compound  system  theory  remark  result
atomic Cl adsorbed on Ir(111) precovered with 7.8 Cl per nm²  1.03 nm² cell  rev-vdW-DF2  this method missed its lab check on clean surfaces; the search may have missed a lower arrangement of the layer  adsorption energy, with more negative values meaning stronger binding -2.33 eV; E_ads − E_ads(clean surface), positive if weaker 0.90 eV
clean (0001) facet of Ru  reaction [C4H4S]* + Ru(tmm)(CO)3 → [C4H4S]Ru(tmm)(CO)2* + CO (Ru(tmm)(CO)3 = tricarbonyl(trimethylenemethane)ruthenium) at a full inhibitor layer of thiophene (bound by thiophene → C4H4S*; 2.5 per nm²), slab cell with a surface area of 1.57 nm²  rev-vdW-DF2//r2SCAN+rVV10  not checked against measurements; the separated products may be too high  reaction energy between isolated reactants and isolated products 0.60 eV
wurtzite GaN with Sc on 16.7% of the cation sites, with the dopants filling adjacent basal planes in turn  stress-free, Ga40Sc8N48 cell, uniform polarization reversal through the layered hexagonal structure  r²SCAN  -  spontaneous polarization Ps (half the switched charge along c) 127.1 μC/cm²
low-density a-InGaZnO4 (ρ = 5.24 g/cm³)  O atom (bonded to 1 Ga and 2 Zn; 3.05 Å from the defect) at interstitial H (charge -1; as a hydroxyl; nearest metals Zn at 2.5 Å, In at 2.7 Å, Zn at 2.7 Å, Ga at 3.0 Å and Zn at 3.2 Å)  HSE06 on r2SCAN geometries  such values missed their lab check; a learned potential made the glass; metals trap two of the electrons, and in HSE06 such forms are almost never as stable as charge +1; includes a lasting rearrangement of the glass; the sign means little, as η is near 1  ¹⁷O quadrupole coupling C_Q (eQV_zz/h) 4.94 MHz
perovskite SrTiO3  (001) film at 0% biaxial strain, space group Cc  r2SCAN+rVV10  not checked against measurements; its symmetry isn't settled  Ti-site ECoN 5.9; maximum Ti displacement from the ideal position 0.06 Å; maximum O displacement from the ideal position 0.12 Å
pristine NiSi(010) in the Pnma setting with b as the smallest lattice parameter  surface Si atom (bonded to 4 Ni and Si, and to N of the adsorbate; level with the adsorbate-free surface's top heavy atom) beside reacted trisilylamine (split into H7NSi3 (on Ni and Si), H (on Si) and H (on Ni)), surface concentration Γ = 0.89 nm⁻²  RPBE ΔSCF on r2SCAN+rVV10 geometries  its lab check passed, but had no case like this; the thin slab distorts; the surface is metastable, as it has a lower form; other products may be lower  Si 2p3/2 BE (vs. EF, one-point calibration to experiment) 99.88 eV; EB(Si 2p3/2) − EB(substrate Si 2p3/2) 0.20 eV
Si(001) with an overlayer of SiO2 (model 2)  Si atom (bonded to 3 Si at 2.35 to 2.39 Å; 0.0 Å from the defect's centre; 0.9 Å into the Si from the interface) at a Si dangling bond (backed by three Si, a centre of the Pb family) (charge -1; 0.9 Å into the Si from the interface) in a stack  PBEsol ΔSCF on HSE06 geometries  atoms' shifts narrowly missed their lab check; one small model of the interface; the frozen core made Si's shifts 12% too large in test molecules  Si 2p XPS chemical shift from the mean binding energy inside the defect-free silicon -1.29 eV; Si 2p binding energy shift due to initial-state effects, relative to the line averaged over the silicon interior before the defect is introduced -1.23 eV; contribution of final-state effects to ΔEB(Si 2p), measured from the mean EB inside the Si without the defect -0.06 eV
cleavage of the ScCl2(NH3)–Cl bond in gas-phase ScCl3(NH3)  -  r2SCAN-D4//ωB97X-D3(BJ)  not checked against measurements  bond strength (BDE, 0 K) 5.34 eV
the aqueous equilibrium [Zn(H2O)6]²⁺ + C3H5O3⁻ ⇌ [Zn(C3H5O3)(H2O)5]⁺ + H2O  ligand, in any protonation state: L-lactate  r2SCAN-D4/SMD//B3LYP-D4 with no outer waters  the same calculation in ωB97M-V/SMD missed its lab check; the method's mean absolute error on like measurements is 8.8 log units  common logarithm of the equilibrium binding constant at 25 °C 5.6
one Ti atom on free-standing monolayer 1T-PtS2 with two S vacancies, one in each face and as close as they can be  where it lands, in a periodic sheet of 46 atoms  HSE06+rVV10 on r2SCAN+rVV10 geometries  -  HOMO energy relative to the vacuum level on the atom's side -6.13 eV; LUMO level, with the atom-side vacuum level as zero -4.40 eV
amorphous phase of In-Ga-Zn-O with 1:3:6 cation stoichiometry  O atom (bonded to 1 Ga and 2 Zn; 3.25 Å from the defect) at an O vacancy (charge 0; the missing O was bonded to 1 In and 2 Zn; nearest metals Zn at 1.6 Å, Zn at 1.7 Å, In at 1.9 Å, Zn at 3.0 Å and Zn at 3.0 Å)  HSE06 on r2SCAN geometries  such values missed their lab check; a learned potential made the glass  ¹⁷O quadrupole coupling C_Q (eQV_zz/h) 6.12 MHz
gas-phase reaction MoCl3 → MoCl2 + Cl  -  a collision-limit estimate on ωB97M-V//PBE0-D3(BJ) with Lindemann falloff  not checked against measurements  common logarithm of an upper bound to k in s⁻¹ at 300 °C, N2 bath gas at 100 Pa -21.2